First-principles data

## gas-phase dissociative electron attachment e⁻ + Zr(NH2)(NMe2) → Zr(NMe2)⁻ + NH2
r2SCAN-D4//ωB97X-D3(BJ) results
remark: not checked against measurements; a ground state's spin is unsure
thermochemical onset at 0 K: 3.72 eV

## elementary step MoO2(CH3)Br* + * → MoO2Br* + CH3* on Mo(110)
harmonic transition-state theory on r2SCAN+rVV10//rev-vdW-DF2 results
remark: the same calculation in rev-vdW-DF2 missed its lab check on barriers
log₁₀ of the forward rate constant k_f (s⁻¹) at 200 °C: 9.5
log₁₀ of the forward rate constant k_f (s⁻¹) at 300 °C: 10.1
log₁₀ of the forward rate constant k_f (s⁻¹) at 400 °C: 10.5
log₁₀(k_−1/s⁻¹), reverse step, per site with θ = 1 for each reacting adsorbate, T = 300 °C: 7.1

## reaction cyclo[CH(SiCl3)CHCHCHCH]* → (Cp)* + SiCl3* on Si-terminated NiSi2(111)
rev-vdW-DF2 results
remark: this method missed its lab check
activation energy from the adsorbed reactant: 1.43 eV
transition-state energy referenced to the vapour-phase reactant: -0.06 eV

## W (Im-3m), kink in the [001]-oriented step on the (110) surface, unreconstructed, from vicinal (10 5 -1), kink spacing 7.9 Å, terrace width 6.7 Å, averaged over W atoms with coordination number 10 (cutoff 3.28 Å)
PBEsol results
outward displacement from the bulk position normal to the vicinal surface: -0.06 Å
average change from bulk in the lengths of bonds to neighboring atoms: -1.6 %
ε_d − E_F (occupied states only): -2.56 eV